According to BEEF-vdW, Sr4Pd6Zn2Al7Ga [I-42m] (remark: doubtful: it includes the strain energy of another functional's geometry) has a ΔEf of -0.6 eV per atom. At the optPBE-vdW level, monoclinic Co2Mn3 [C2/c] (remark: doubtful: it includes the strain energy of another functional's geometry) shows a ΔEf of 0.0 eV per atom. At the r²SCAN level, rhombohedral VScO3 [R3c] shows a ΔEf of -3.2 eV per atom. At the BEEF-vdW level, monoclinic Sn2NbZrTe4Se4 [Pm] (remark: doubtful: it includes the strain energy of another functional's geometry) shows a ΔEf of -0.5 eV per atom.